DFT results

Crystal	Space group	System	experimental value	Theory	Remark	Result
CsScCl4	P4_2/nmc	(001) biaxial strain, ε = -1%	-	PBEsol	doubtful	average electron effective mass 2.96 mₑ
cubic BaTiO3	Pm-3m	+2% biaxial strain in the (001) plane	unstrained BaTiO3 (Pm-3m): band gap = 3.41 eV (thermal gap from high-temperature equilibrium conductivity (above 600 C), conductivity minimum vs PO2)	GW (G0W0 from PBE)	-	calculated E_g^dir 2.993 eV
Sn3S4Se2	-	2D sheet, in the Mo3S4Se2 lattice	-	PBE	doubtful	work function 5.08 eV
RbMgBi	P4/nmm	-	-	PBEsol	-	lowest zone-centre optic mode frequency (negative when imaginary) 52.34 1/cm
Te2MoO9	P-3m1	-	-	SCAN	doubtful: it includes the strain energy of another functional's geometry	E_form -1.26 eV/atom
In2SeS	Cm	Cm order with 67% unlike pairs	-	HSE06@PBE	-	calculated E_g 1.15 eV
NaBiPI	R3m	-	-	PET-OMat-S (machine-learned potential)	without LO-TO splitting	highest phonon wavenumber at q = 0 (without LO–TO splitting) 262 1/cm
Pd3NiGe2Si2	Pm	(001) biaxial strain, ε = +1%	-	PBEsol	-	calculated E_g 0.00 eV
InAlPAs	Pmm2	ε_[100] = +1%, uniaxial	-	PBE	-	calculated E_g^dir 1.140 eV
InGa3Al2N6	Cm	ε_[010] = -1%, uniaxial	-	PBEsol	-	unit-cell parameter a 11.85 Å; unit-cell edge length b 3.177 Å; unit-cell parameter c 7.674 Å; mass per unit volume 5.498 g cm⁻³; average nearest-neighbor distance 1.929 Å; d_min(Al–first shell) 1.891 Å
PbSiI6	C2	-	-	PBE+D3(BJ)	-	E_form -0.63 eV/atom
ordered WSe0.5Te1.5	P3m1	-	-	PBE+D3(BJ)	-	mean atomic volume 23.1 Å^3/atom